Compound	Case	Functional	Remark	Result
AlN(0001), with NH2 on three in four of the top Al atoms and NH3 on the rest, carrying the product of N-H* + MoO2Br2 → N-MoO2Br* + HBr	reaction MoO2Br* + H2 → MoHOBr(OH)*, 1.00 nm² cell, gas at 10 Pa	transition-state theory on ωB97M-V//r²SCAN+rVV10	not checked against measurements; the adsorbed and transition states count from slightly different forms of the surface; the polar slab has an unscreened field; the precursor's own reaction is doubtful; the reference surface relaxed to a lower form; with estimated vibrations	log10 of the rate constant from the adsorbed state in s⁻¹ at 250 °C -3.9
amorphous HfO₂ film surface with an areal OH density of 6.7/nm²	reaction C4H11O3Si* + H2O → Si(nBu)(OH)3 + OH* at a full inhibitor layer of butyltrihydroxysilane (bound by Si(nBu)(OH)3 + OH* → SiC4H11O3* + H2O; 4.2 per nm²), surface cell area 1.19 nm², p = 10 Pa	transition-state theory on r²SCAN+rVV10	this method missed its lab check on layers' densities and losses; a higher saddle may lie on the way; a lower path may exist; one patch of a glass that a learned potential made; the loss may only thin the layer; the reference surface relaxed to a lower form	base-10 logarithm of the per-site net rate in s⁻¹ at 150 °C, assuming no competing reactions -5.7; base-10 logarithm of the per-site net rate in s⁻¹ at 250 °C, assuming no competing reactions -2.7; base-10 logarithm of the per-site net rate in s⁻¹ at 350 °C, assuming no competing reactions -1.3; base-10 logarithm of the per-site net rate in s⁻¹ at 450 °C, assuming no competing reactions -1.0
bare (101̄0) face of ruthenium	reaction MoCl5 → MoCl4* + Cl* at a full inhibitor layer of aniline (bound by aniline → C6H6N* + ½ H2; 3.3 per nm²), less one molecule per cell,, surface cell area 0.92 nm², p = 10 Pa	transition-state theory on r²SCAN+rVV10	not checked against measurements; r2SCAN+rVV10's magnetism here may be an artefact; the inhibitors move aside, over an unknown barrier; with estimated vibrations	base-10 logarithm of the per-site forward rate in s⁻¹ at 400 °C, assuming no reverse reaction 4.1
clean (001) surface of C54-type TiSi₂	reaction C5H4N* + H2 → pyridine + H* at a full inhibitor layer of pyridine (bound by pyridine → C5H4N* + H*; 3.8 per nm²), surface cell area 1.57 nm², p = 10 Pa	transition-state theory on optB88-vdW//r²SCAN+rVV10	r2SCAN+rVV10 missed its lab check on layers' densities and losses; may be too slow, as its settled product isn't used; other bonds change too; the slab has a lower form	Arrhenius-form activation energy for release of the gaseous product from the surface at 250 °C 1.31 eV; log10[k_des(product) (s⁻¹)] at 250 °C 4.5
bare Cu(111)	reaction HfCl4 → HfCl3* + Cl* at a full inhibitor layer of isopropanol (bound by iPrOH → C3H7O* + ½ H2; 3.4 per nm²), less one molecule per cell,, 1.48 nm² cell, gas at 10 Pa	transition-state theory on rev-vdW-DF2//r²SCAN+rVV10	not checked against measurements; a lower path may exist; with estimated vibrations	Arrhenius activation energy at 250 °C, relative to the adsorbed state 0.34 eV; log10 of the rate constant from the adsorbed state in s⁻¹ at 250 °C 9.8; log10 of the reverse rate constant in s⁻¹ at 250 °C 10.5; base-10 logarithm of the per-site forward rate in s⁻¹ at 250 °C, assuming no reverse reaction 2.6
H-terminated Si(110) (one H per top-layer Si atom)	reaction Si-H* + HfCp(NMe2)3 → Si-Hf(NMe2)3* + CpH (HfCp(NMe2)3 = (cyclopentadienyl)tris(dimethylamido)hafnium), surface cell area 1.25 nm², p = 10 Pa	transition-state theory on rev-vdW-DF2//r²SCAN+rVV10	this method missed its lab check on sticking probabilities; with estimated vibrations	base-10 logarithm of the per-site net rate in s⁻¹ at 150 °C, assuming no competing reactions -23.1; base-10 logarithm of the per-site net rate in s⁻¹ at 250 °C, assuming no competing reactions -19.2; base-10 logarithm of the per-site net rate in s⁻¹ at 350 °C, assuming no competing reactions -16.6; base-10 logarithm of the per-site net rate in s⁻¹ at 450 °C, assuming no competing reactions -14.6
bare TiN(100)	tricarbonyl(1,3-cyclohexadiene)ruthenium adsorbed on a full inhibitor layer of ethanol (bound by EtOH → C2H5O* + ½ H2; 6.7 per nm²), less one molecule per cell,, 1.78 nm² cell	transition-state theory on r²SCAN+rVV10	not checked against measurements; with estimated vibrations	Arrhenius activation energy of molecular desorption at 250 °C 0.60 eV; log10 of the pre-exponential for desorption of the adsorbed molecule without reaction, in s⁻¹, at 250 °C 18.1; log10(k_des/s⁻¹) for molecular desorption at 150 °C 10.9; log10(k_des/s⁻¹) for molecular desorption at 250 °C 12.3
methyl-terminated amorphous SiO₂ with residual OH (2.8 Si-CH₃ and 1.4 OH per nm²), a model of SiOCH	reaction O-[C3H9Si]* + AlH3(NMe3) → O-AlH2(NMe3)* + [C3H9Si]H (AlH3(NMe3) = trihydrido(trimethylamine)aluminium) at a full inhibitor layer of (dimethylamino)trimethylsilane (bound by SiMe3(NMe2) + H* → SiC3H9* + C2H7N; 0.7 per nm²), in-plane cell area 1.45 nm²	HSE06-D3(BJ)//r²SCAN+rVV10	not checked against measurements; one patch of a glass that a learned potential made; the slab may have a lower form	reaction energy to the adsorbed products, relative to the separated reactants -0.95 eV; reaction energy including product desorption, relative to the separated reactants -0.58 eV